With DFT (PBEsol), we obtain for the indium tin selenide In2SnSe [I-42d, No. 122] a K_0 of 40 GPa.
With Stillinger-Weber (force field), we obtain for Cd6 S3 Se2 Te1 [P3m1, No. 156] a K_0 of 55 GPa.
With DFT (PBEsol), we obtain for the titanium tantalum nitride Ti2Ta4N3 [Cm, No. 8] a K_0 of 275 GPa.
With DFT (PBEsol), we obtain for Ge1 Hf1 S2 [R-3m, No. 166] a K_0 of 61 GPa.